* silicon-I, C(Si)-Te(Si), charge +1, spin 1/2, about C3v symmetry, nucleus: Si with 4 Si at 2.34 to 2.41 Å, 3.76 Å from the atom with the most spin, mean of 6 alike: HSE06 (remark: sensitive to the k-mesh; the isotropic part lacks core polarization) Si-29 contact hyperfine constant -7.97 MHz, ²⁹Si anisotropic hyperfine parameter b (with A∥ = a + 2b) -1.07 MHz
* β-silicon nitride (P63/m, no. 176), C(Si)-Hf(Si), charge +1, spin 1/2, about C1 symmetry, nucleus: Si with 4 N at 1.73 Å, 1.73 Å from the atom with the most spin: PBEsol on HSE06 geometries (remark: the isotropic part lacks core polarization) Si-29 contact hyperfine constant 24.2 MHz, ²⁹Si anisotropic hyperfine parameter b (with A∥ = a + 2b) 0.70 MHz
* 4H-SiC (P63mc), Mg on Si's site next to Sc on Si's site, 4H polytype, charge -1, spin 1, on the hexagonal site of Si and the quasi-cubic site of Si, about C1 symmetry, nucleus: Si with 4 C at 1.81 to 1.89 Å, 1.81 Å from the atom with the most spin: PBEsol on HSE06 geometries (remark: the ground state is unsure; the isotropic part lacks core polarization) Si-29 contact hyperfine constant 8.62 MHz, ²⁹Si anisotropic hyperfine parameter b (with A∥ = a + 2b) 0.06 MHz
* alpha-quartz silica (P3221, no. 154), Ga(Si)-Ga(Si), charge -1, spin 1/2, about C1 symmetry, nucleus: Si with 4 O at 1.59 to 1.62 Å, 3.99 Å from the atom with the most spin: r²SCAN on HSE06 geometries (remark: the isotropic part lacks core polarization) Si-29 contact hyperfine constant 1.55 MHz, ²⁹Si anisotropic hyperfine parameter b (with A∥ = a + 2b) -0.27 MHz
* zinc-blende SiGe (F-43m), Cd on Si's site, an ordered alloy, charge 0, spin 1, about C3v symmetry, nucleus: Si with 4 Ge at 2.40 Å, 5.96 Å from the atom with the most spin, mean of 6 alike: DD-PBE0 on HSE06 geometries (remark: the ground state is unsure; probably depends on the cell's size; the isotropic part lacks core polarization) Si-29 contact hyperfine constant -2.53 MHz, ²⁹Si anisotropic hyperfine parameter b (with A∥ = a + 2b) -1.25 MHz
* hafnon (hafnium silicate), Ti(Hf)-V(Hf), charge -1, spin 1/2, about C1 symmetry, nucleus: Si with 4 O at 1.63 Å, 3.41 Å from the atom with the most spin: PBEsol on HSE06 geometries (remark: this charge is never the stable one; the isotropic part lacks core polarization) Si-29 contact hyperfine constant 1.81 MHz, ²⁹Si anisotropic hyperfine parameter b (with A∥ = a + 2b) -0.28 MHz